| Crystal | Symmetry | Case | Theory | Bulk modulus [GPa] |
|---|---|---|---|---|
| Cd3HgSTe3 | Pmm2 | - | GGA-PBEsol | 44 |
| Ta6CN2 | P312 | - | SevenNet-0 (machine-learned potential) | 281 |
| TiRuTe | F4̄3m, No. 216 | on the lattice of TiFeTe | GGA-PBE | 254 |
| half-Heusler MgCuSn | - | - | GGA-PBE | 64 |